Computed values

| compound | space group | theory | worst-axis ρ_0λ [×10⁻¹⁶ Ω m²] |
|---|---|---|---|
| Al16 Ir3 Sc4 | P4/mmm | r²SCAN | 54.2 |